rhombohedral Y2Fe17 [R-3m], neutral Fe vacancy (13-fold site), 38-atom cell / r2SCAN / electronic DOS in a window of about ±0.4 eV centered on the Fermi energy 0.670 states/eV per atom / electron spin polarization in an energy window around E_F -58.69 % / total magnetic moment per cell 83.93 Bohr magnetons / largest single-site spin moment (m_max) 3.141 Bohr magnetons
BIrNSr [P4/nmm] / r2SCAN / electronic DOS in a window of about ±0.4 eV centered on the Fermi energy 0.390 states/eV per atom
L12 TiIr3 [Pm-3m], La substituting for Ti, 1 in 8 / optB88-vdW / electronic DOS in a window of about ±0.4 eV centered on the Fermi energy 0.777 states/eV per atom
AuLa5Pd2 [I4/mcm], neutral missing La atom (14-fold site), 32-atom cell / r2SCAN / electronic DOS in a window of about ±0.4 eV centered on the Fermi energy 1.112 states/eV per atom
Zr4CuC2 [Cmcm] / PBEsol / electronic DOS in a window of about ±0.4 eV centered on the Fermi energy 0.627 states/eV per atom
PtPd8As2 [P-1], neutral Pd vacancy (next to 3 As, 8 Pd and 2 Pt), 33-atom cell / r2SCAN+D3(BJ) / electronic DOS in a window of about ±0.4 eV centered on the Fermi energy 0.649 states/eV per atom
YAg6Al4 [P-6m2], Pb substituting for Ag (4-fold site), 1 in 18 / LDA / electronic DOS in a window of about ±0.4 eV centered on the Fermi energy 0.286 states/eV per atom
GeNSc2 [R-3m], neutral missing Ge atom, 28-atom cell / LDA / electronic DOS in a window of about ±0.4 eV centered on the Fermi energy 0.399 states/eV per atom
Al4Pd3Sr2Zn [P-4m2] / r2SCAN / electronic DOS in a window of about ±0.4 eV centered on the Fermi energy 0.517 states/eV per atom
AuIn2 [Fm-3m] / PBEsol / electronic DOS in a window of about ±0.4 eV centered on the Fermi energy 0.340 states/eV per atom
HfPt9Sn2 [P4/mmm] / mBEEF / electronic DOS in a window of about ±0.4 eV centered on the Fermi energy 0.304 states/eV per atom
CuGe [P6_3/mmc], neutral missing Ge atom, 32-atom cell / PBEsol / electronic DOS in a window of about ±0.4 eV centered on the Fermi energy 0.331 states/eV per atom
Al4Mo [Cm], Cu replacing Mo (10-fold site), 1 in 6 / r2SCAN+SOC / electronic DOS in a window of about ±0.4 eV centered on the Fermi energy 0.304 states/eV per atom
Mg2Rh2Sr [I4/mmm], Ca replacing Mg, 5.56% Ca / HSE06 / electronic DOS in a window of about ±0.4 eV centered on the Fermi energy 0.296 states/eV per atom
C4NTi2Zr3 [Imm2] / optB86b-vdW / electronic DOS in a window of about ±0.4 eV centered on the Fermi energy 0.204 states/eV per atom
Ga3PSb2 [P3m1] / WC / electronic DOS in a window of about ±0.4 eV centered on the Fermi energy 0.063 states/eV per atom
Ge3Hf5 [P6_3/mcm], W replacing Hf (8-fold site), 1 in 20 / r2SCAN / electronic DOS in a window of about ±0.4 eV centered on the Fermi energy 0.471 states/eV per atom
Co9MoTa2 [P-3m1] / PBEsol+SOC / electronic DOS in a window of about ±0.4 eV centered on the Fermi energy 0.991 states/eV per atom
Cu2GeMnSe4 [I-42m] / r2SCAN / electronic DOS in a window of about ±0.4 eV centered on the Fermi energy 0.121 states/eV per atom / electron spin polarization in an energy window around E_F 11.57 % / largest single-site spin moment (m_max) 4.268 Bohr magnetons
TcPdO4 [P21/c] / revTPSS / electronic DOS in a window of about ±0.4 eV centered on the Fermi energy 0.517 states/eV per atom
B2 TiRu [Pm-3m], La substituting for Ti, 1 in 16 / r2SCAN / electronic DOS in a window of about ±0.4 eV centered on the Fermi energy 0.341 states/eV per atom
Au3La2 [I4/mmm], In replacing Au (next to 6 Au and 8 La), 1 in 15 / BLYP / electronic DOS in a window of about ±0.4 eV centered on the Fermi energy 0.634 states/eV per atom
In4Sn5 [I4/mmm], neutral missing In atom, 27-atom cell / r2SCAN / electronic DOS in a window of about ±0.4 eV centered on the Fermi energy 0.456 states/eV per atom
Pt3PdNi4 [P4mm] / HSE06 / electronic DOS in a window of about ±0.4 eV centered on the Fermi energy 0.423 states/eV per atom / electron spin polarization in an energy window around E_F -41.81 % / largest single-site spin moment (m_max) 1.331 Bohr magnetons